Within ωB97M-V//PBE0-D3(BJ), the gas-phase reaction Sb(NEtMe)3 → Sb(NEtMe)2 + NEtMe (remark: not checked against measurements) is found to have a bond dissociation enthalpy, ΔH_298 of 230.3 kJ/mol, a Gibbs free energy of reaction at 298 K and 1 bar of 165 kJ/mol, a Gibbs free energy of reaction at 500 K and 1 bar of 120 kJ/mol and a Gibbs free energy of reaction at 700 K and 1 bar of 77 kJ/mol.
the gas-phase reaction Mo(NMe2)5 → Mo(NMe2)4 + NMe2 was studied in ωB97M-V//PBE0-D3(BJ) (remark: not checked against measurements), where its bond dissociation enthalpy, ΔH_298 equals 108.4 kJ/mol, its Gibbs free energy of reaction at 298 K and 1 bar equals 49 kJ/mol, its Gibbs free energy of reaction at 500 K and 1 bar equals 11 kJ/mol and its Gibbs free energy of reaction at 700 K and 1 bar equals -26 kJ/mol.
the gas-phase reaction Te(OH)2 → Te(OH) + OH was studied in PBE0-D3(BJ) (remark: not checked against measurements), where its bond dissociation enthalpy, ΔH_298 equals 277.4 kJ/mol and its entropy change of the reaction at 298 K and 1 bar equals 149 J/(mol K).
the gas-phase reaction OsCp2 → OsCp + Cp was studied in ωB97M(2)//PBE0-D3(BJ) (remark: not checked against measurements), where its bond dissociation enthalpy, ΔH_298 equals 678.5 kJ/mol.
the gas-phase reaction In(tfac) → In + tfac (tfac: trifluoroacetylacetonato) was studied in CCSD(T)//PBE0-D3(BJ) (remark: not checked against measurements; spin-orbit coupling is treated only roughly), where its bond dissociation enthalpy, ΔH_298 equals 385.8 kJ/mol.
Within ωB97M-V//PBE0-D3(BJ), the gas-phase reaction Mo(iPr)Cl5 → MoCl5 + iPr (remark: unsure, as CCSD(T) disagrees) is found to have a bond dissociation enthalpy, ΔH_298 of 49.5 kJ/mol, a Gibbs free energy of reaction at 298 K and 1 bar of -11 kJ/mol, a Gibbs free energy of reaction at 500 K and 1 bar of -52 kJ/mol and a Gibbs free energy of reaction at 700 K and 1 bar of -91 kJ/mol.
the gas-phase reaction Ga(CF3)Cl2 → Ga(CF3)Cl + Cl was studied in ωB97M(2)//PBE0-D3(BJ) (remark: not checked against measurements), where its bond dissociation enthalpy, ΔH_298 equals 413.4 kJ/mol.
Within ωB97M-V//PBE0-D3(BJ), the gas-phase reaction SnCl3(SMe) → SnCl3 + SMe (remark: not checked against measurements) is found to have a bond dissociation enthalpy, ΔH_298 of 265.5 kJ/mol, a Gibbs free energy of reaction at 298 K and 1 bar of 217 kJ/mol, a Gibbs free energy of reaction at 500 K and 1 bar of 182 kJ/mol and a Gibbs free energy of reaction at 700 K and 1 bar of 148 kJ/mol.
the gas-phase reaction InMeF2 → InF2 + Me was studied in PBE0-D3(BJ) (remark: not checked against measurements), where its bond dissociation enthalpy, ΔH_298 equals 258.5 kJ/mol and its entropy change of the reaction at 298 K and 1 bar equals 153 J/(mol K).
Within ωB97M(2)//PBE0-D3(BJ), the gas-phase reaction AlH2(OiPr) → AlH(OiPr) + H (remark: not checked against measurements) is found to have a bond dissociation enthalpy, ΔH_298 of 355.5 kJ/mol.
the gas-phase reaction MnCp(CO)2(N2) → MnCp(CO)2 + N2 was studied in r2SCAN-D4//PBE0-D3(BJ) (remark: this method missed its lab check; a ground state's spin is unsure), where its bond dissociation enthalpy, ΔH_298 equals 127.9 kJ/mol.
the gas-phase reaction MoCl3(NMe2)2 → MoCl3(NMe2) + NMe2 was studied in PBE0-D3(BJ) (remark: not checked against measurements), where its bond dissociation enthalpy, ΔH_298 equals 181.5 kJ/mol and its entropy change of the reaction at 298 K and 1 bar equals 192 J/(mol K).
the gas-phase reaction Ni(PMe3)2 → Ni(PMe3) + PMe3 was studied in ωB97M-V//PBE0-D3(BJ) (remark: this method missed its lab check; unsure, as CCSD(T) disagrees; spin-contaminated; a ground state's spin is unsure), where its bond dissociation enthalpy, ΔH_298 equals 172.4 kJ/mol, its Gibbs free energy of reaction at 298 K and 1 bar equals 123 kJ/mol, its Gibbs free energy of reaction at 500 K and 1 bar equals 88 kJ/mol and its Gibbs free energy of reaction at 700 K and 1 bar equals 52 kJ/mol.
Within ωB97M-V//PBE0-D3(BJ), the gas-phase reaction W(CO)5(CNMe) → W(CO)5 + CNMe (CNMe: methyl isocyanide) (remark: this method missed its lab check) is found to have a bond dissociation enthalpy, ΔH_298 of 202.0 kJ/mol, a Gibbs free energy of reaction at 298 K and 1 bar of 156 kJ/mol, a Gibbs free energy of reaction at 500 K and 1 bar of 121 kJ/mol and a Gibbs free energy of reaction at 700 K and 1 bar of 87 kJ/mol.
the gas-phase reaction AsFCl2 → AsCl2 + F was studied in CCSD(T)//PBE0-D3(BJ), where its bond dissociation enthalpy, ΔH_298 equals 431.9 kJ/mol.
the gas-phase reaction ZnMe2(PMe3) → ZnMe2 + PMe3 was studied in ωB97M(2)//PBE0-D3(BJ) (remark: not checked against measurements), where its bond dissociation enthalpy, ΔH_298 equals 25.6 kJ/mol.
the gas-phase reaction SnMe3(tBu) → SnMe3 + tBu was studied in ωB97M(2)//PBE0-D3(BJ), where its bond dissociation enthalpy, ΔH_298 equals 261.6 kJ/mol.
the gas-phase reaction TeMe(NCO) → TeMe + NCO was studied in CCSD(T)//PBE0-D3(BJ) (remark: not checked against measurements; spin-orbit coupling is treated only roughly), where its bond dissociation enthalpy, ΔH_298 equals 248.2 kJ/mol.
the gas-phase reaction ZrMe(OMe)3 → ZrMe(OMe)2 + OMe was studied in CCSD(T)//PBE0-D3(BJ) (remark: not checked against measurements), where its bond dissociation enthalpy, ΔH_298 equals 498.9 kJ/mol.
the gas-phase reaction ScEt3 → ScEt2 + Et was studied in PBE0-D3(BJ) (remark: not checked against measurements), where its bond dissociation enthalpy, ΔH_298 equals 271.1 kJ/mol and its entropy change of the reaction at 298 K and 1 bar equals 182 J/(mol K).
the gas-phase reaction BiPhCl2 → BiCl2 + Ph was studied in PBE0-D3(BJ) (remark: not checked against measurements), where its bond dissociation enthalpy, ΔH_298 equals 240.2 kJ/mol and its entropy change of the reaction at 298 K and 1 bar equals 176 J/(mol K).
the gas-phase reaction Cu(hfac) → Cu + hfac (hfac: hexafluoroacetylacetonato) was studied in ωB97M-V//PBE0-D3(BJ) (remark: not checked against measurements), where its bond dissociation enthalpy, ΔH_298 equals 368.4 kJ/mol, its Gibbs free energy of reaction at 298 K and 1 bar equals 323 kJ/mol, its Gibbs free energy of reaction at 500 K and 1 bar equals 292 kJ/mol and its Gibbs free energy of reaction at 700 K and 1 bar equals 261 kJ/mol.
Within r2SCAN-D4//PBE0-D3(BJ), the gas-phase reaction ZnMe(OSiH3) → Zn(OSiH3) + Me (remark: the same calculation in ωB97M-V missed its lab check) is found to have a bond dissociation enthalpy, ΔH_298 of 301.6 kJ/mol.
the gas-phase reaction SbCl2(OH) → SbCl2 + OH was studied in ωB97M-V//PBE0-D3(BJ) (remark: not checked against measurements), where its bond dissociation enthalpy, ΔH_298 equals 352.5 kJ/mol, its Gibbs free energy of reaction at 298 K and 1 bar equals 308 kJ/mol, its Gibbs free energy of reaction at 500 K and 1 bar equals 278 kJ/mol and its Gibbs free energy of reaction at 700 K and 1 bar equals 248 kJ/mol.
the gas-phase reaction WOCl4(thf) → WOCl4 + THF (thf: tetrahydrofuran) was studied in ωB97M-V//PBE0-D3(BJ) (remark: this method missed its lab check), where its bond dissociation enthalpy, ΔH_298 equals 85.2 kJ/mol, its Gibbs free energy of reaction at 298 K and 1 bar equals 33 kJ/mol, its Gibbs free energy of reaction at 500 K and 1 bar equals -2 kJ/mol and its Gibbs free energy of reaction at 700 K and 1 bar equals -37 kJ/mol.
the gas-phase reaction MgCl(SMe) → MgCl + SMe was studied in CCSD(T)//PBE0-D3(BJ) (remark: not checked against measurements), where its bond dissociation enthalpy, ΔH_298 equals 306.4 kJ/mol.
the gas-phase reaction In(dmamp)3 → In(dmamp)2 + dmamp (dmamp: 1-dimethylamino-2-methyl-2-propoxo) was studied in r2SCAN-D4//PBE0-D3(BJ) (remark: not checked against measurements), where its bond dissociation enthalpy, ΔH_298 equals 306.8 kJ/mol.
Within ωB97M(2)//PBE0-D3(BJ), the gas-phase reaction GeF2Cl2 → GeF2Cl + Cl is found to have a bond dissociation enthalpy, ΔH_298 of 387.3 kJ/mol.
Within ωB97M(2)//PBE0-D3(BJ), the gas-phase reaction WOF4(AsH3) → WOF4 + AsH3 (remark: this method missed its lab check) is found to have a bond dissociation enthalpy, ΔH_298 of 39.2 kJ/mol.
the gas-phase reaction ZnHCl → ZnH + Cl was studied in ωB97M(2)//PBE0-D3(BJ), where its bond dissociation enthalpy, ΔH_298 equals 454.2 kJ/mol.
the gas-phase reaction CuF2 → CuF + F was studied in ωB97M-V//PBE0-D3(BJ), where its bond dissociation enthalpy, ΔH_298 equals 361.6 kJ/mol, its Gibbs free energy of reaction at 298 K and 1 bar equals 323 kJ/mol, its Gibbs free energy of reaction at 500 K and 1 bar equals 297 kJ/mol and its Gibbs free energy of reaction at 700 K and 1 bar equals 271 kJ/mol.
Within r2SCAN-D4//PBE0-D3(BJ), the gas-phase reaction Sn(OMe)2 → Sn(OMe) + OMe (remark: not checked against measurements) is found to have a bond dissociation enthalpy, ΔH_298 of 325.0 kJ/mol.